Calculated properties

crystal & symmetry & system & method & result \\
\hline
Nb2BTe2 & No. 164 & wavelength: 633, thickness: 10 & r²SCAN & chroma C* 7; planar-surface α_s 55 %; luminous transmittance in daylight (10 nm film) 28 %; energy width of the hyperbolic regime 0.00 eV; difference in reflectivity between polarization directions at a wavelength of 633 nm 4 points \\
Ag2CdZn & P4/mmm & wavelength: 633, thickness: 10 & r²SCAN & chroma C* 4; planar-surface α_s 19 %; luminous transmittance in daylight (10 nm film) 31 %; energy width of the hyperbolic regime 0.00 eV; difference in reflectivity between polarization directions at a wavelength of 633 nm 5 points \\
B35 CoSn & - & - & r²SCAN & chroma C* 5; L* value 69; a* value -4; b* 4; smallest principal plasma frequency ħω_p 1.84 eV; planar-surface α_s 48 % \\
LaRu2Si2 & No. 139 & wavelength: 633, thickness: 10 & r²SCAN & chroma C* 10; planar-surface α_s 50 %; luminous transmittance in daylight (10 nm film) 28 %; energy width of the hyperbolic regime 0.00 eV; difference in reflectivity between polarization directions at a wavelength of 633 nm 1 points \\
PdHg2 & Fm-3m & wavelength: 633, thickness: 10 & GGA-PBEsol & chroma C* 10; planar-surface α_s 25 %; visible light transmittance of a 10 nm thick film 41 %; energy width of the hyperbolic regime 0.00 eV \\
PtZnGa & No. 216 & wavelength: 532, thickness: 10 & GGA-PBE & chroma C* 22; planar-surface α_s 24 %; visible light transmittance of a 10 nm thick film 42 %; energy width of the hyperbolic regime 0.00 eV \\
SiSb & No. 129 & wavelength: 633, thickness: 10 & GGA-PBEsol & chroma C* 7; planar-surface α_s 19 %; visible light transmittance of a 10 nm thick film 8 %; energy width of the hyperbolic regime 0.00 eV \\
CaMgPb2 & No. 123 & wavelength: 633, thickness: 10 & GGA-PBEsol & chroma C* 7; planar-surface α_s 24 %; luminous transmittance in daylight (10 nm film) 36 %; energy width of the hyperbolic regime 0.00 eV; difference in reflectivity between polarization directions at a wavelength of 633 nm 11 points \\
Nb3AlB5 & No. 189 & wavelength: 633, thickness: 10 & r²SCAN & chroma C* 15; planar-surface α_s 31 %; visible light transmittance of a 10 nm thick film 28 %; energy width of the hyperbolic regime 0.00 eV \\
SnNb2CCl2 & No. 164 & wavelength: 633, thickness: 10 & GGA-PBEsol & chroma C* 3; planar-surface α_s 38 %; luminous transmittance in daylight (10 nm film) 41 %; energy width of the hyperbolic regime 0.62 eV; difference in reflectivity between polarization directions at a wavelength of 633 nm 29 points \\
Hf3Te2 & I4/mmm & wavelength: 633, thickness: 10 & r²SCAN+D4 & chroma C* 4; planar-surface α_s 61 %; visible light transmittance of a 10 nm thick film 40 %; energy width of the hyperbolic regime 0.00 eV \\
ScZnGeP & P4/nmm & wavelength: 1550, thickness: 10 & GGA-PBEsol & chroma C* 1; planar-surface α_s 41 %; luminous transmittance in daylight (10 nm film) 17 %; energy width of the hyperbolic regime 0.00 eV; difference in reflectivity between polarization directions at a wavelength of 1550 nm 18 points \\
SrGa3 & No. 141 & wavelength: 633, thickness: 10 & r²SCAN+rVV10 & chroma C* 4; planar-surface α_s 42 %; luminous transmittance in daylight (10 nm film) 19 %; energy width of the hyperbolic regime 0.14 eV; difference in reflectivity between polarization directions at a wavelength of 633 nm 1 points \\
Li2Mg2In & No. 166 & wavelength: 250, thickness: 10 & GGA-PBE & chroma C* 3; planar-surface α_s 30 %; luminous transmittance in daylight (10 nm film) 12 %; energy width of the hyperbolic regime 0.00 eV; difference in reflectivity between polarization directions at a wavelength of 250 nm 7 points \\
TaVP & No. 139 & wavelength: 450, thickness: 10 & GGA-PBEsol & chroma C* 2; planar-surface α_s 39 %; luminous transmittance in daylight (10 nm film) 14 %; energy width of the hyperbolic regime 0.00 eV; difference in reflectivity between polarization directions at a wavelength of 450 nm 3 points \\
BaAcIn6 & No. 225 & wavelength: 633, thickness: 10 & GGA-PBE & chroma C* 4; planar-surface α_s 24 %; luminous transmittance in daylight (10 nm film) 31 %; energy width of the hyperbolic regime 0.00 eV; difference in reflectivity between polarization directions at a wavelength of 633 nm 0 points \\
CaHf2TiN4 & No. 166 & wavelength: 633, thickness: 10 & r²SCAN & chroma C* 35; planar-surface α_s 50 %; luminous transmittance in daylight (10 nm film) 66 %; energy width of the hyperbolic regime 0.60 eV; difference in reflectivity between polarization directions at a wavelength of 633 nm 22 points \\
WBeB & No. 109 & wavelength: 633, thickness: 10 & GGA-PBEsol & chroma C* 11; planar-surface α_s 36 %; luminous transmittance in daylight (10 nm film) 27 %; energy width of the hyperbolic regime 0.00 eV; difference in reflectivity between polarization directions at a wavelength of 633 nm 16 points \\
MnP-type iridium monosilicide & - & wavelength: 633, thickness: 10 & r²SCAN & chroma C* 6; planar-surface α_s 58 %; luminous transmittance in daylight (10 nm film) 39 %; energy width of the hyperbolic regime 0.58 eV; difference in reflectivity between polarization directions at a wavelength of 633 nm 15 points \\
Ca4Ga3Si5 & No. 187 & - & r²SCAN & chroma C* 14; L* value 64; a* value -3; b* -14; smallest principal plasma frequency ħω_p 2.66 eV; planar-surface α_s 51 % \\
ThGeS & No. 139 & wavelength: 633, thickness: 10 & r²SCAN+rVV10 & chroma C* 1; planar-surface α_s 52 %; luminous transmittance in daylight (10 nm film) 40 %; energy width of the hyperbolic regime 0.81 eV; difference in reflectivity between polarization directions at a wavelength of 633 nm 3 points \\
Lu4NH4 & No. 164 & wavelength: 633, thickness: 10 & GGA-PBE & chroma C* 10; planar-surface α_s 55 %; luminous transmittance in daylight (10 nm film) 59 %; energy width of the hyperbolic regime 0.09 eV; difference in reflectivity between polarization directions at a wavelength of 633 nm 13 points \\
MgCuIn & No. 62 & wavelength: 633, thickness: 10 & r²SCAN & chroma C* 3; planar-surface α_s 28 %; luminous transmittance in daylight (10 nm film) 12 %; energy width of the hyperbolic regime 0.15 eV; difference in reflectivity between polarization directions at a wavelength of 633 nm 11 points; mean absorption cross section per unit volume of a small sphere in water at wavelengths from 400 to 700 nm 9.2 μm² per μm³ \\
Ta2N & P-31m & wavelength: 633, thickness: 10 & GGA-PBEsol & chroma C* 3; planar-surface α_s 45 %; visible light transmittance of a 10 nm thick film 19 %; energy width of the hyperbolic regime 0.00 eV \\
Cu2Te2I & No. 71 & wavelength: 1500, thickness: 10 & r²SCAN+rVV10 & chroma C* 17; planar-surface α_s 50 %; visible light transmittance of a 10 nm thick film 84 %; energy width of the hyperbolic regime 1.75 eV \\
Mo2IrB2 & No. 127 & wavelength: 633, thickness: 10 & GGA-PBEsol & chroma C* 2; planar-surface α_s 41 %; luminous transmittance in daylight (10 nm film) 14 %; energy width of the hyperbolic regime 0.00 eV; difference in reflectivity between polarization directions at a wavelength of 633 nm 13 points; mean absorption cross section per unit volume of a small sphere in water at wavelengths from 400 to 700 nm 7.8 μm² per μm³ \\
Y2Al & No. 62 & wavelength: 633, thickness: 10 & GGA-PBEsol & chroma C* 3; planar-surface α_s 43 %; luminous transmittance in daylight (10 nm film) 26 %; energy width of the hyperbolic regime 0.00 eV; difference in reflectivity between polarization directions at a wavelength of 633 nm 5 points; mean absorption cross section per unit volume of a small sphere in water at wavelengths from 400 to 700 nm 16.6 μm² per μm³ \\
YZrSe2 & No. 166 & wavelength: 633, thickness: 10 & GGA-PBEsol & chroma C* 23; planar-surface α_s 30 %; luminous transmittance in daylight (10 nm film) 55 %; energy width of the hyperbolic regime 0.00 eV; difference in reflectivity between polarization directions at a wavelength of 633 nm 2 points; mean absorption cross section per unit volume of a small sphere in water at wavelengths from 400 to 700 nm 44.1 μm² per μm³ \\
ZrCuSiP & P4/nmm & wavelength: 633, thickness: 10 & r²SCAN & chroma C* 4; planar-surface α_s 49 %; luminous transmittance in daylight (10 nm film) 24 %; energy width of the hyperbolic regime 0.00 eV; difference in reflectivity between polarization directions at a wavelength of 633 nm 3 points \\
CaLu3Pd4 & No. 229 & wavelength: 633, thickness: 10 & GGA-PBEsol & chroma C* 21; planar-surface α_s 35 %; luminous transmittance in daylight (10 nm film) 54 %; energy width of the hyperbolic regime 0.00 eV; difference in reflectivity between polarization directions at a wavelength of 633 nm 0 points; mean absorption cross section per unit volume of a small sphere in water at wavelengths from 400 to 700 nm 35.5 μm² per μm³ \\
Y2NH2 & No. 164 & wavelength: 633, thickness: 10 & GGA-PBE & chroma C* 11; planar-surface α_s 66 %; visible light transmittance of a 10 nm thick film 60 %; energy width of the hyperbolic regime 0.00 eV \\
BaPtBi & No. 198 & wavelength: 633, thickness: 10 & GGA-PBEsol & chroma C* 3; planar-surface α_s 53 %; luminous transmittance in daylight (10 nm film) 38 %; energy width of the hyperbolic regime 0.00 eV; difference in reflectivity between polarization directions at a wavelength of 633 nm 0 points; mean absorption cross section per unit volume of a small sphere in water at wavelengths from 400 to 700 nm 18.6 μm² per μm³ \\